SnNbS2 [P63/mmc, no. 194] by r²SCAN → density 5.42 g/cm³, energy above competing phases 0 meV/atom, cohesive energy 4.89 eV/atom, states at Fermi level 0.28 per eV per atom; vs measured: density 5.51 g/cm³ (X-ray density, X-ray powder diffraction)
Ca3SiO5 [P63mc, no. 186] by HSE06 → calculated least direct gap 4.38 eV
Si28C3N [I-43m] by B3LYP → calculated band gap 0.00 eV
CsP5(010) surface [Pmc21, no. 26] by the study of adsorption in HSE06 (starting from r2SCAN+rVV10's structures) → adsorption energy of CO by HSE06 -0.08 eV
K2NiF4-type Ca2SiO4 [I4/mmm], interstitial Ga by the study of a defect (r2SCAN, against HSE06's band edges) → defect's formation energy in mid-gap, under the growth that favours it 6.87 eV, interstitial's formation energy in mid-gap, from its element 6.87 eV
Ti3Pd7 [P4/mmm, no. 123] by r²SCAN → density 9.72 g/cm³, energy above competing phases 57 meV/atom, cohesive energy 4.87 eV/atom, states at Fermi level 0.46 per eV per atom
GeSi31O64 [C2, no. 5] by r²SCAN → formation energy -2.97 eV per atom
Ba24Hf5MoO36 [P-3, no. 147] by r²SCAN → formation energy -3.05 eV per atom
Na2SO3 [P-3, no. 147], without spin polarization by r²SCAN → density 2.69 g/cm³, cohesive energy 4.08 eV/atom; vs measured: Na2SO3 (P-3): density 2.633 g/cm³ (288 K), cohesive energy 2364 kJ/mol (enthalpy of atomisation at 298 K)
TbNi3Cu2(0001) surface [P6/mmm, no. 191], without spin polarization by r²SCAN → surface energy 1.98 J/m²
cubic Zn3N2(100) surface by r²SCAN → surface energy 1.19 J/m²
Ca47TiSn16O16 [I4/mmm, no. 139] by r²SCAN → shear modulus 51 GPa, Young's modulus 119 GPa
ThTiO4 [I41/amd, no. 141] by r2SCAN+rVV10 → shear modulus 52 GPa, Young's modulus 140 GPa
Zn2SeS [P-4m2, no. 115] by r2SCAN+rVV10 → volume 20.8 Å³ per atom
Mn5Al(001) surface [P2/m, no. 10] by r²SCAN → surface energy 1.73 J/m²
NaBaScSi2O7(001) surface [P21/m, no. 11] by band alignment in G0W0 (on r2SCAN's bands) (remark: about 1.0 eV less on a face of like energy) → ionisation energy by G0W0 at the most stable face 8.23 eV, electron affinity by G0W0 at the most stable face 0.69 eV